First-principles data

r²SCAN run on VRu2Ir [Cmcm] finished: rms Fermi velocity = 3.68 10⁵ m/s, intraband plasma frequency for a-axis polarisation = 4.30 eV, plasma frequency along the b axis = 3.99 eV, c-axis plasma frequency = 5.71 eV
a learned potential, on a structure that the potential relaxed and DFT didn't run on TiClF3 [I4_1/a] finished: mean atomic volume of the structure optimised with a machine-learned potential and not with DFT = 17.03 Å^3/atom, ΔE_f with both energy and relaxation from an ML potential instead of DFT = -2.993 eV per atom, machine-learned force field energy above the hull of competing phases (MLFF-optimised geometry, not optimised by DFT) = 42 meV per atom
r²SCAN run on CsSc2ThAsTe3 [R3m], temperature: 1300, phases: crystal finished: DFT-MD volume of the crystalline solid at 1300 K = 32.93 Å^3/atom
r2SCAN+rVV10 run on BeSiAs2 [P-4m2] finished: net magnetic moment μ = 0.00 Bohr magnetons per atom
r2SCAN+rVV10 run on KSn2Sb2 [C2/m] finished: average volume per atom = 33.3 Å^3/atom
r2SCAN+rVV10 run on YbHgSn2P2 [P-3m1], face: (0 0 1) finished: average surface energy of the equilibrium crystal shape = 0.43 J/m², elongation of the equilibrium crystal shape = 1, proportion of the equilibrium crystal habit covered by {0001} faces = 28 %
MS2 run on blue gold (AuIn2), H_i defect finished: Δμ_tot of the cell upon incorporation of a single H atom = 0.00 Bohr magnetons
r²SCAN run on PbHg6As2S2F6 [P3m1] finished: rigidity modulus = 3 GPa, elastic modulus = 9 GPa
r²SCAN run on Zr5RuSb3 [P6_3/mcm] finished: net magnetic moment μ = 0.00 Bohr magnetons per atom
r²SCAN run on CoGa5(BO3)6 [P-3] finished: incompressibility = 219 GPa
r²SCAN run on Ge3Sb4O12 [I-43d] finished: incompressibility = 37 GPa
DFT-LDA run on AlB2 [P6/mmm], compare: mixture finished: V_0 (LDA) = 8.25 Å^3/atom, LDA formation energy = -0.075 eV per atom; vs experimental value: formation enthalpy -66.94 kJ/mol, or -0.2313 eV/atom (298 K)